Simulation summary

* Ta2B in I4/mcm, +3% biaxial strain in the (001) plane: r2SCAN calculated band gap 0.0 eV [measured: unstrained Ta2B (C16 (Al2Cu type), I4/mcm): band gap 0 eV (a metal, no gap)]
* Ta$_{3}$NbO$_{10}$ in Cm, monoclinic, (001) in-plane biaxial strain of -1.6%: evGW@r2SCAN calculated band gap 4.3 eV
* Fe3Co2Pt4Ni3 in P2/m: EV93 calculated band gap 0.0 eV
* Sc$_{4}$SiSe$_{2}$S in Pmmm, orthorhombic: HSE06 calculated band gap 0.0 eV
* Co$_{2}$P$_{2}$O$_{7}$ in P2$_{1}$/c, monoclinic: ωB97X calculated band gap 10.2 eV
* Ti3Ru2Pt in P4/mmm: r2SCAN calculated band gap 0.0 eV
* Cd$_{3}$Pb$_{2}$Se$_{5}$ in Imm2, orthorhombic: N12-SX calculated band gap 2.0 eV
* Ti$_{8}$SiC$_{3}$ in R$\bar{3}$m, rhombohedral, (10$\bar{1}$0) in-plane biaxial strain of +2.4%, no out-of-plane cell relaxation: PBEsol calculated band gap 0.0 eV
* Sr$_{3}$RuFe$_{2}$Se$_{9}$ in P$\bar{3}$m1, trigonal: LDA calculated band gap 0.0 eV
* NbPt$_{4}$Se$_{8}$Te$_{2}$ in P3m1, trigonal, (0001) in-plane biaxial strain of +2.4%: r2SCAN calculated band gap 0.0 eV
* Ca$_{2}$Ti$_{2}$O$_{5}$ in P4/mmm, tetragonal: PBEsol+DMFT calculated band gap 0.0 eV
* ilmenite-type LiNbO$_{3}$ in R$\bar{3}$, rhombohedral: mBEEF calculated band gap 4.5 eV [measured: LiNbO3 (trigonal, R3c): band gap 4.2 eV (single crystal)]